When an O vacancy near the interface of amorphous SiO$_{2}$ on monolayer MoS$_{2}$ (at a depth of 5.1 Å in amorphous SiO$_{2}$ from interface 1, 2-fold coordinated by Si) is calculated with HSE06+D3(BJ) (remark: one site in one model; one charge is only metastable; this method missed its lab check), the transition level above valence band of monolayer MoS2 (+1/0) is -0.54 eV, the transition level below conduction band of monolayer MoS2 (+1/0) is 2.66 eV, the transition level above valence band of amorphous SiO2 (+1/0) is 2.19 eV and the transition level below conduction band of amorphous SiO2 (+1/0) is 5.28 eV.